First-principles data

According to HSE06 on r²SCAN geometries, an O atom (bonded to 3 In at 2.03 to 2.10 Å) in amorphous In-Ga-O with In:Ga = 2:1 (defect-free, quenched sample 4) (remark: such values missed their lab check; a learned potential made the glass) has an electric quadrupole coupling constant C_Q of the O-17 nucleus of 5.23 MHz.
At the r2SCAN level, cleavage along the (10-11) plane of MoSi2 (P6222, No. 180) (C40 structure, a cut that shares one atomic plane's atoms between the two sides, with Si outermost on both sides) (remark: not checked against measurements; r2SCAN probably overstates the clean faces' magnetism; treated as a metal, though r2SCAN gives it a small gap; this cut was chosen for its relaxed work, and a flat one may break fewer bonds) shows a rigid W_sep (both faces together, unrelaxed) of 4.77 J m⁻², an ideal cleavage strength (rigid separation) of 36.2 GPa, a separation δ at maximum traction of 0.55 Å and an unrelaxed cleavage energy per broken bond of 0.52 eV.